Simulation summary

formula	space group	system	functional	distance from the Pt atom to its nearest neighbour, Se (charge +1) [Å]	displacement of the Pt atom from the lattice site (charge +1) [Å]	distance from the Pt atom to its nearest neighbour, Se (charge 0) [Å]	displacement of the Pt atom from the lattice site (charge 0) [Å]	distance from the Pt atom to its nearest neighbour, Se (charge -1) [Å]	displacement of the Pt atom from the lattice site (charge -1) [Å]
2H-molybdenum(IV) selenide	No. 194	Pt on the Mo site	DD-RSH-CAM	2.42	0.57	2.42	0.63	2.42	0.67